DFT results

formula, symmetry, system, functional, remark, result, measured
FeBr2, -, "sheet, two layers, parallel, Br over a deeper Br", LDA, -, density of states within about 0.2 eV of the Fermi level 0.876 states/eV per atom; spin polarisation near the Fermi level -99.99 %; largest spin moment on one atom 3.479 μB; binding energy of the two layers 0.170 J/m², -
GeBiSbTe₄, -, "free-standing 2D crystal, two layers, parallel, Te over Te", LDA, doubtful, ionization potential 5.44 eV, -
CdSnS₂, R3̄m, -, PBEsol, -, computed band gap 0.15 eV, -
GaAlIn₂Sb₂As₂, Pc, 2 + 2 superlattice, PBEsol, -, density 5.228 g/cm³; mean distance to the nearest neighbour 2.549 Å; lattice constant a 7.471 Å; lattice constant b 8.662 Å; lattice constant c 7.486 Å; β of the conventional cell 109.3 °, -
ScSbTe₃, -, "free-standing 2D crystal, two layers, turned 180°, Te over a deeper Te", HSE06, "doubtful: the step to a band edge, which was taken from another method's bands, may not hold here", ionization potential 3.62 eV, -
FeB-type TiSi, Pnma, -, PET-OMat-S (machine-learned potential), -, volume 14.9 Å³ per atom, -
InS, -, free-standing 2D crystal, HSE06@PBE, -, computed smallest direct gap 2.739 eV, -
HgZnMn₆CN, P4mm, 1 + 1 superlattice, MACE-MPA-0 (machine-learned potential), -, energy of formation -0.10 eV per atom, -
Zn₄S₂TeSe, I4̄2m, -, PBEsol, -, density 5.012 g/cm³; mean distance to the nearest neighbour 2.395 Å; lattice constant a 5.612 Å; lattice constant c 11.20 Å; mean distance from Zn to its 4 nearest neighbours 2.431 Å, -
Eu₄SeSTe₂, P4/mmm, 1 + 1 superlattice, PET-OMat-S (machine-learned potential), -, volume 31.4 Å³ per atom, -
NiCoRu, P3m1, -, PBE, -, energy of formation 0.16 eV per atom, -
WSSe, Cm, -, PBE+D3(BJ), -, volume 18.7 Å³ per atom, -
BaSrMg4Bi4, P-3m1, 1 + 1 superlattice, PBEsol, doubtful: it includes the strain energy of another functional's geometry, energy of formation -0.63 eV per atom, -
CoFeB₂, Pmma, 1 + 1 superlattice, PBE, -, volume 7.9 Å³ per atom, -
SnSeTe, -, "free-standing 2D crystal, two layers, parallel, Te over Sn", r2SCAN+D3(BJ), -, density of states within about 0.2 eV of the Fermi level 0.331 states/eV per atom, -
Al2NP, R3m, -, PBE, -, lattice constant a 3.481 Å; lattice constant c 17.50 Å; density 2.685 g/cm³; mean distance to the nearest neighbour 2.041 Å; mean distance from Al to its nearest neighbour 1.994 Å, -
MoTe2, -, sheet, HSE06@PBE, -, ionization potential 4.97 eV, -
ordered Zr₀.₅Ti₀.₅S₂, P3̄m1, -, LDA, -, elastic constant C44 18.17 GPa; Poisson's ratio (Hill average) 0.207, -
Sn₂Pd₂Ni₂AuAg, P3m1, 1 + 1 superlattice, PBEsol, -, volume 17.8 Å³ per atom, -
3C-AlN, -, -, GW (G0W0@PBE), -, computed band gap 4.72 eV, "band gap = 5.4 eV (zincblende, indirect)"
ordered In₀.₅Ga₀.₅Te, -, "free-standing 2D crystal, two layers, parallel, Te over a hollow", r2SCAN+D4, -, binding energy of the two layers 0.197 J/m², -
HfZrTi2N4, P2/m, 2 + 2 superlattice, MACE-MPA-0 (machine-learned potential), -, volume 10.9 Å³ per atom, -
Ti2Mo2CN3, P3m1, -, r²SCAN, doubtful, net moment 0.19 μB per atom, -
Pb2CGe, R3m, -, PBEsol, -, energy of formation 1.01 eV per atom, -